DFT results

Q: What does r2SCAN give for an In atom (bonded to 5 O; 2.03 Å from the defect) at an O vacancy (charge +2; the missing O was bonded to 3 In and 1 Ga; nearest metals In at 2.0 Å, In at 2.0 Å, Ga at 2.2 Å, In at 2.6 Å and Ga at 3.7 Å) in In-Ga-O in the amorphous phase (In:Ga at. ratio 3:1) (remark: such values missed their lab check, which had only other elements; a learned potential made the glass)?
A: The C_Q(¹¹⁵In) is -170 MHz and the quadrupolar asymmetry is 0.15.

Task: estimate the LAK on r²SCAN geometries result for an In atom (bonded to 6 O; 2.58 Å from the defect) at an O vacancy (charge +2; the missing O was bonded to 3 In and 1 Ga; nearest metals Ga at 1.8 Å, In at 2.1 Å, In at 2.1 Å, In at 2.6 Å and Ga at 3.8 Å) in amorphous In-Ga oxide (In:Ga = 2:1) (remark: such values missed their lab check, which had only other elements; a learned potential made the glass; includes a lasting rearrangement of the glass).
Answer: C_Q(¹¹⁵In) -73 MHz

Q: What does r2SCAN give for an In atom (bonded to 6 O at 2.03 to 2.55 Å) in In-Zn-O in the amorphous phase (In:Zn at. ratio 5:1) (defect-free, melt-quenched sample 3) (remark: such values missed their lab check, which had only other elements; a learned potential made the glass)?
A: The C_Q(¹¹⁵In) is -239 MHz and the quadrupolar asymmetry is 0.55.

Task: estimate the LAK on r²SCAN geometries result for an In atom (bonded to 6 O; 3.12 Å from the defect) at an O vacancy holding one H (charge +1; as H on metal; the missing O was bonded to 3 In; nearest metals In at 2.1 Å, In at 2.2 Å, In at 2.3 Å, In at 3.1 Å and In at 3.2 Å) in non-crystalline In2O3 (remark: such values missed their lab check, which had only other elements; a learned potential made the glass).
Answer: C_Q(¹¹⁵In) -121 MHz

Task: estimate the HSE06 on r²SCAN geometries result for an In atom (neighbours O at 2.08, 2.10, 2.12, 2.14 and 2.35 Å; nearest metal Zn at 3.00 Å; 2.36 Å from the defect) at an O vacancy (charge +2; the missing O was bonded to 2 In and 2 Zn; nearest metals In at 2.4 Å, Zn at 2.5 Å, Zn at 2.7 Å, In at 2.8 Å and Zn at 2.9 Å) in In-Zn-O in the amorphous phase (In:Zn at. ratio 1:2) (remark: such values missed their lab check, which had only other elements; a learned potential made the glass; includes a lasting rearrangement of the glass).
Answer: C_Q(¹¹⁵In) 156 MHz and quadrupolar asymmetry 0.76

Task: estimate the r2SCAN result for an In atom (bonded to 5 O; 3.68 Å from the defect) at an O vacancy holding one H (charge -1; as H on metal; the missing O was bonded to 3 Ga; nearest metals Ga at 1.8 Å, Ga at 1.8 Å, Ga at 2.0 Å, Ga at 3.3 Å and Ga at 3.6 Å) in amorphous In-Ga oxide (In:Ga = 1:5) (remark: such values missed their lab check, which had only other elements; a learned potential made the glass; metals trap two of the electrons, and in HSE06 such forms are almost never as stable as charge +1).
Answer: C_Q(¹¹⁵In) -275 MHz and quadrupolar asymmetry 0.51

Q: What does HSE06 on r²SCAN geometries give for an In atom (bonded to 5 O; 3.47 Å from the defect) at two interstitial H from a split H2 (charge 0; as one H on metal and a hydroxyl; the metals nearest to either H are Zn at 1.6 Å, Zn at 1.7 Å, In at 2.6 Å, Zn at 2.6 Å and In at 2.6 Å) in In-Zn-O in the amorphous phase (In:Zn at. ratio 2:1) (remark: such values missed their lab check, which had only other elements; a learned potential made the glass)?
A: The C_Q(¹¹⁵In) is -111 MHz.

Q: What does LAK on r²SCAN geometries give for an In atom (bonded to 5 O; to 6 O without the defect; 3.34 Å from the defect) at an O vacancy (charge +2; the missing O was bonded to 3 In and 1 Ga; nearest metals In at 2.2 Å, In at 2.3 Å, In at 2.5 Å, Ga at 2.6 Å and Ga at 3.1 Å) in amorphous oxide with a metal composition of In:Ga:Zn = 2:1:3 (remark: such values missed their lab check, which had only other elements; a learned potential made the glass; the sign means little, as η is near 1)?
A: The C_Q(¹¹⁵In) is -195 MHz.

Task: estimate the HSE06 on r²SCAN geometries result for an In atom (bonded to 6 O; 3.64 Å from the defect) at an O vacancy (charge 0; the missing O was bonded to 2 In and 1 Ga; nearest metals Ga at 1.6 Å, In at 2.0 Å, In at 2.3 Å, In at 3.6 Å and In at 3.7 Å) in In-Ga-O in the amorphous phase (In:Ga at. ratio 1:1) (remark: such values missed their lab check, which had only other elements; a learned potential made the glass).
Answer: C_Q(¹¹⁵In) 204 MHz

Q: What does HSE06 on r²SCAN geometries give for an In atom (with a share of the trapped electrons; neighbours O at 2.10, 2.21, 2.34 and 2.41 Å; nearest metal In at 2.98 Å; 2.09 Å from the defect) at an O vacancy with one H 4.1 Å away (charge -1; as H on metal; the missing O was bonded to 2 Ga and 1 Zn; the metals nearest to the vacant site are In at 2.0 Å, In at 2.1 Å, In at 2.4 Å, Ga at 2.8 Å and Ga at 3.5 Å) in non-crystalline InGaZnO4 (remark: such values missed their lab check, which had only other elements; a learned potential made the glass; it may ionize in a larger cell; metals trap two of the electrons, and in HSE06 such forms are almost never as stable as charge +1; the sign means little, as η is near 1)?
A: The C_Q(¹¹⁵In) is 415 MHz and the quadrupolar asymmetry is 0.95.

Task: estimate the HSE06 on r²SCAN geometries result for an In atom (bonded to 6 O at 2.15 to 2.37 Å) in amorphous oxide with a metal composition of In:Ga:Zn = 3:2:1 (defect-free, melt-quenched sample 7) (remark: such values missed their lab check, which had only other elements; a learned potential made the glass).
Answer: C_Q(¹¹⁵In) -72 MHz

Task: estimate the LAK on r²SCAN geometries result for an In atom (bonded to 5 O; 3.04 Å from the defect) at interstitial H (charge +1; as a hydroxyl; nearest metals Zn at 2.6 Å, In at 2.7 Å, In at 3.0 Å, In at 3.0 Å and In at 3.0 Å) in amorphous oxide with a metal composition of In:Ga:Zn = 2:1:1 (remark: such values missed their lab check, which had only other elements; a learned potential made the glass; includes a lasting rearrangement of the glass).
Answer: C_Q(¹¹⁵In) 181 MHz

Task: estimate the r2SCAN result for an In atom (bonded to 6 O; 3.30 Å from the defect) at interstitial H (charge +1; as a hydroxyl; nearest metals In at 2.7 Å, In at 2.7 Å, In at 2.9 Å, Zn at 3.1 Å and In at 3.1 Å) in amorphous oxide with a metal composition of In:Ga:Zn = 10:1:1 (remark: such values missed their lab check, which had only other elements; a learned potential made the glass).
Answer: C_Q(¹¹⁵In) -169 MHz and quadrupolar asymmetry 0.85

Q: What does HSE06 on r²SCAN geometries give for an In atom (bonded to 4 O; 2.57 Å from the defect) at an O vacancy (charge +2; the missing O was bonded to 2 In and 2 Zn; nearest metals Zn at 2.2 Å, In at 2.2 Å, Zn at 2.6 Å, In at 2.6 Å and Ga at 3.3 Å) in amorphous oxide with a metal composition of In:Ga:Zn = 5:1:6 (remark: such values missed their lab check, which had only other elements; a learned potential made the glass; the sign means little, as η is near 1)?
A: The C_Q(¹¹⁵In) is 286 MHz.

Q: What does HSE06 on r²SCAN geometries give for an In atom (bonded to 4 O; to 5 O without the defect; 2.69 Å from the defect) at an O vacancy (charge +2; the missing O was bonded to 4 In; nearest metals In at 2.2 Å, In at 2.4 Å, In at 2.5 Å, In at 2.7 Å and In at 3.6 Å) in amorphous In-Ga-Zn oxide (In:Ga:Zn = 4:1:1) (remark: such values missed their lab check, which had only other elements; a learned potential made the glass)?
A: The C_Q(¹¹⁵In) is 347 MHz.

Q: What does LAK on r²SCAN geometries give for an In atom (bonded to 6 O; 3.93 Å from the defect) at interstitial H (charge -1; as H on metal; nearest metals Zn at 1.8 Å, In at 2.0 Å, Zn at 2.0 Å, Ga at 3.1 Å and Zn at 3.6 Å) in amorphous oxide with a metal composition of In:Ga:Zn = 1:3:2 (remark: such values missed their lab check, which had only other elements; a learned potential made the glass; usually not the lowest form at this charge; includes a lasting rearrangement of the glass)?
A: The C_Q(¹¹⁵In) is 208 MHz.

Q: What does HSE06 on r²SCAN geometries give for an In atom (bonded to 6 O; 2.48 Å from the defect) at interstitial H (charge +1; as a hydroxyl; nearest metals Ga at 2.4 Å, In at 2.5 Å, Ga at 2.5 Å, Ga at 2.8 Å and Ga at 3.0 Å) in amorphous oxide with a metal composition of In:Ga:Zn = 2:3:1 (remark: such values missed their lab check, which had only other elements; a learned potential made the glass; includes a lasting rearrangement of the glass)?
A: The C_Q(¹¹⁵In) is 213 MHz.

Q: What does r2SCAN give for an In atom (bonded to 6 O; to 5 O without the defect; 2.69 Å from the defect) at interstitial H (charge -1; as a hydroxyl; nearest metals In at 2.7 Å, In at 2.9 Å, Ga at 3.1 Å, Ga at 3.2 Å and In at 3.2 Å) in amorphous oxide with a metal composition of In:Ga:Zn = 1:2:1 (remark: such values missed their lab check, which had only other elements; a learned potential made the glass; metals trap two of the electrons, and in HSE06 such forms are almost never as stable as charge +1; includes a lasting rearrangement of the glass)?
A: The C_Q(¹¹⁵In) is -158 MHz and the quadrupolar asymmetry is 0.75.

Q: What does HSE06 on r²SCAN geometries give for an In atom (bonded to 6 O; 3.49 Å from the defect) at an O vacancy with one H 3.2 Å away (charge -1; as H on metal; the missing O was bonded to 1 In, 1 Ga and 2 Zn; the metals nearest to the vacant site are Ga at 1.5 Å, In at 1.9 Å, Zn at 2.2 Å, In at 3.0 Å and In at 3.6 Å) in amorphous oxide with a metal composition of In:Ga:Zn = 2:1:2 (remark: such values missed their lab check, which had only other elements; a learned potential made the glass; metals trap two of the electrons, and in HSE06 such forms are almost never as stable as charge +1)?
A: The C_Q(¹¹⁵In) is 257 MHz.

Q: What does HSE06 on r²SCAN geometries give for an In atom (bonded to 5 O; to 6 O without the defect; 1.39 Å from the defect) at an O vacancy (charge +2; the missing O was bonded to 2 In and 1 Ga; nearest metals In at 1.4 Å, In at 2.5 Å, Zn at 2.9 Å, Ga at 3.0 Å and Zn at 3.3 Å) in amorphous oxide with a metal composition of In:Ga:Zn = 5:1:3 (remark: such values missed their lab check, which had only other elements; a learned potential made the glass; includes a lasting rearrangement of the glass)?
A: The C_Q(¹¹⁵In) is 251 MHz.

Q: What does r2SCAN give for an In atom (with a share of the trapped electrons; neighbours O at 2.13, 2.14 and 2.15 Å; nearest metal Zn at 2.50 Å; 3.14 Å from the defect) at interstitial H (charge -1; as a hydroxyl; nearest metals Zn at 2.5 Å, Zn at 2.6 Å, Zn at 2.6 Å, Zn at 2.7 Å and In at 2.7 Å) in In-Zn-O in the amorphous phase (In:Zn at. ratio 1:5) (remark: such values missed their lab check, which had only other elements; a learned potential made the glass; it may ionize in a larger cell; metals trap two of the electrons, and in HSE06 such forms are almost never as stable as charge +1; includes a lasting rearrangement of the glass)?
A: The C_Q(¹¹⁵In) is 338 MHz and the quadrupolar asymmetry is 0.56.

Task: estimate the r2SCAN result for an In atom (bonded to 5 O and 1 H; to 6 O without the defect; 2.25 Å from the defect) at an O vacancy with one H 3.4 Å away (charge -1; as H on metal; the missing O was bonded to 3 In and 1 Zn; the metals nearest to the vacant site are Zn at 1.6 Å, In at 1.9 Å, In at 1.9 Å, In at 2.8 Å and In at 3.4 Å) in amorphous In-Zn oxide (In:Zn = 1:1) (remark: such values missed their lab check, which had only other elements; a learned potential made the glass; it may ionize in a larger cell; metals trap two of the electrons, and in HSE06 such forms are almost never as stable as charge +1).
Answer: C_Q(¹¹⁵In) -171 MHz and quadrupolar asymmetry 0.07

Q: What does r2SCAN give for an In atom (bonded to 5 O; 3.48 Å from the defect) at an O vacancy holding one H (charge -1; as H on metal; the missing O was bonded to 1 In and 3 Zn; nearest metals Zn at 1.5 Å, Zn at 1.9 Å, In at 2.2 Å, Zn at 2.7 Å and Zn at 2.9 Å) in In-Zn-O in the amorphous phase (In:Zn at. ratio 1:3) (remark: such values missed their lab check, which had only other elements; a learned potential made the glass; it may ionize in a larger cell; metals trap two of the electrons, and in HSE06 such forms are almost never as stable as charge +1)?
A: The C_Q(¹¹⁵In) is 152 MHz and the quadrupolar asymmetry is 0.62.

Task: estimate the r2SCAN result for an In atom (bonded to 6 O; to 5 O without the defect; 3.98 Å from the defect) at an O vacancy (charge +2; the missing O was bonded to 1 In and 2 Ga; nearest metals In at 2.1 Å, Ga at 2.2 Å, Ga at 2.4 Å, Ga at 3.0 Å and Ga at 3.7 Å) in In-Ga-O in the amorphous phase (In:Ga at. ratio 1:2) (remark: such values missed their lab check, which had only other elements; a learned potential made the glass; includes a lasting rearrangement of the glass).
Answer: C_Q(¹¹⁵In) -200 MHz and quadrupolar asymmetry 0.72